First-principles data

compound	symmetry	functional	E_form [eV/atom]	expt.
C10H6CoN6NaO8	P-1	r2SCAN+rVV10	-0.42	-
Cu₅F₈	#12	r2SCAN+U	-1.62	-
La₂Pd₄Si₃P	#99	r²SCAN	-1.01	-
PaIBr	#12	r2SCAN+rVV10	-1.16	-
Na3LaAc2Te6	C2/m	r2SCAN+rVV10	-1.65	-
La4SiTe2Se	P2/m	r2SCAN+rVV10	-1.76	-
half-Heusler GdPdBi	-	r2SCAN+rVV10	-1.02	-
Sc₆BiAs₂S₃	#12	r²SCAN	-1.69	-
AgTeS2	Pmn21	r2SCAN+rVV10	-0.01	-
K₂Au₂NpSe₄	#12	r2SCAN+rVV10	-1.07	-
La10NiSi5	Fmm2	r²SCAN	-0.60	-
ScCu₅Al₂	#123	r²SCAN	-0.23	-
AgGaO(SO₄)	#15	r²SCAN	-1.36	-
Ba₂PdZn₆Ga	#166	r²SCAN	-0.33	-
RbPmSe₂	#166	r2SCAN+rVV10	-2.03	-
La₅Cu₂Au	#140	r²SCAN	-0.27	-
C₁₆H₁₄N₄S₂	#7	r2SCAN+rVV10	0.03	-
Ti₃Pt₂Ga₄	#12	r²SCAN	-0.75	-
Ca₄Ag₂Ga	#166	r²SCAN	-0.29	-
PbCuPuS₃	#11	r²SCAN	-1.19	-
ScPaTe₄	#12	r2SCAN+rVV10	-1.13	-
La₂MgZn₄Ge₃	#115	r²SCAN	-0.51	-
HfP₂O₆F₂	#164	r2SCAN+rVV10	-3.01	-
BaMoON2	C2221	r²SCAN	-1.47	-
Ti₄TaNb₂	#2	r²SCAN	0.06	-
TiRh4Zn2Ge	P4/mmm	r²SCAN	-0.71	-
BaSr₃Zn₃	#166	r²SCAN	-0.11	-
In2Te3	P-3m1	r2SCAN+rVV10	-0.36	In2Te3 (F-43m): formation enthalpy -191.7 kJ/mol
Ho₄RhCd	#216	r²SCAN	-0.55	-
NiAuTe₂	#166	r2SCAN+rVV10	-0.06	-
ZrVW	#74	r²SCAN	-0.07	-
Y6BiSb2Se3	C2/m	r2SCAN+rVV10	-1.67	-